Computed values

* α-quartz SiO2 (P3221), Sn on Si's site next to interstitial H, in its lowest form at each charge: HSE06 (remark: the supercell may bias an open shell's anisotropy; depends on the cell's size; not checked against measurements) CTL (0/-1) referenced to the valence band edge, cell volume changed hydrostatically by -1.5% 4.333 eV, CTL (0/-1) referenced to the valence band edge, cell volume changed hydrostatically by +1.5% 4.247 eV, CTL (0/-1) referenced to the valence band edge, -2% in-plane biaxial strain on (001) 4.363 eV, CTL (0/-1) referenced to the valence band edge, +2% in-plane biaxial strain on (001) 4.228 eV, ε(0/-1) − E_VBM for the lowest-energy orientation under [100] uniaxial stress at -1% strain 4.300 eV, ε(0/-1) − E_VBM for the lowest-energy orientation under [100] uniaxial stress at +1% strain 4.265 eV
* sapphire (Al2O3), Cl on the O site paired with a vacant Al site (Cl_O–Va_Al), ground-state structure at each charge state q: HSE06 (remark: the supercell may bias an open shell's anisotropy; not checked against measurements) CTL (-1/-2) referenced to the valence band edge, cell volume changed hydrostatically by -1.5% 2.109 eV, CTL (-1/-2) referenced to the valence band edge, cell volume changed hydrostatically by +1.5% 2.041 eV, CTL (-1/-2) referenced to the valence band edge, -2% in-plane biaxial strain on (001) 2.151 eV, CTL (-1/-2) referenced to the valence band edge, +2% in-plane biaxial strain on (001) 1.812 eV, ε(-1/-2) − E_VBM for the lowest-energy orientation under [100] uniaxial stress at -1% strain 2.075 eV, ε(-1/-2) − E_VBM for the lowest-energy orientation under [100] uniaxial stress at +1% strain 2.048 eV
* 4H-SiC (P63mc), As on Si's site next to a vacancy of Si, in its lowest form at each charge: HSE06 (remark: the spin is unsure; not checked against measurements) CTL (-1/-2) referenced to the valence band edge, cell volume changed hydrostatically by -1.5% 2.368 eV, CTL (-1/-2) referenced to the valence band edge, cell volume changed hydrostatically by +1.5% 2.328 eV, CTL (-1/-2) referenced to the valence band edge, -2% in-plane biaxial strain on (001) 2.341 eV, CTL (-1/-2) referenced to the valence band edge, +2% in-plane biaxial strain on (001) 2.199 eV, ε(-1/-2) − E_VBM for the lowest-energy orientation under [100] uniaxial stress at -1% strain 2.279 eV, ε(-1/-2) − E_VBM for the lowest-energy orientation under [100] uniaxial stress at +1% strain 2.279 eV